Ta5Nb (No. 166) by hybrid DFT (HSE06) -> bulk modulus 205 GPa
CaPt3Al2 (P6/mmm), neutral Al vacancy, 36-atom cell, from the pure elements by DFT (r2SCAN) -> formation energy 2.48 eV
Ca2CuGa3Al4 (No. 21), In on the Ga site (InGa) (5-fold site), substitution level 1/9 by r2SCAN+SOC -> density of states within about 0.4 eV of the Fermi level 0.251 states/eV per atom
LaIrRhAs2 (No. 67), Si on the As site (SiAs) (4-fold site), substitution level 1/12 by DFT (r2SCAN) -> substitution energy -0.43 eV
V3WAl2C2 (No. 156) by vdW-DF -> density of states within about 0.4 eV of the Fermi level 0.581 states/eV per atom
Au7Ag6(10-11) (No. 166), 13.9 Å thick film by DFT (PBEsol) (remark: doubtful: this method may have relaxed the cell to another structure than the given one) -> work function 4.75 eV
ordered Ga0.25Al0.75As (No. 8), B on the Ga site (BGa) (site 1 of 2), substitution level 1/4 by r2SCAN0 -> theoretical widest gap near the Fermi level 2.652 eV, theoretical gap between filled and empty levels 2.652 eV [measured: undoped Ga0.25Al0.75As (alloy, F-43m): band gap 2.0 eV (300 K, indirect, Schottky barrier photoresponse)]
Pt5AlSi (No. 123), neutral Si vacancy defect (VSi), supercell of 28 atoms by DFT (PBEsol) -> density of states within about 0.4 eV of the Fermi level 0.645 states/eV per atom
Fe2B2O5 (iron pyroborate) (No. 2), Si on the B site (SiB) (site 1 of 2), substitution level 1/8 by DFT (r2SCAN) -> density of states within about 0.4 eV of the Fermi level 0.126 states/eV per atom, spin polarisation near the Fermi level -100 %, net spin moment of the cell 31 μB, largest spin moment on one atom 3.537 μB
BaSn2O3 (No. 29), neutral Sn vacancy defect (VSn) (site 2 of 2), vs. pure elements, 24 atoms/cell by TM (remark: doubtful: it includes the strain energy of another functional's geometry) -> formation energy 2.49 eV
MoCuAl2 (No. 65), neutral N interstitial (N_{i}), supercell of 32 atoms by hybrid DFT (HSE06) -> density of states within about 0.4 eV of the Fermi level 0.270 states/eV per atom
MnAl2Ge(001) (No. 63), 15.7 Å thick film by PET-OMat-S (machine-learned potential) -> surface energy 1.40 J/m2
Y3ScC2Se2(11-20) (No. 156), 5.5 Å thick film by HISS -> theoretical band gap 1.16 eV
Zn4Se5O3 (No. 215) by mBEEF (remark: doubtful: the cell and its end members may not have kept one structure) -> energy of mixing from ZnO2 and ZnSe2 in the Fm-3m structure 121.3 meV/atom
ScGaSi2O7 (No. 5) by hybrid DFT (HSE06) -> volume 10.9 Å³/atom
HfZr2Co3 (P-3m1), (10-10) surface, 11.5 Å film by HISS (remark: doubtful) -> magnetic moment 0.44 μB/atom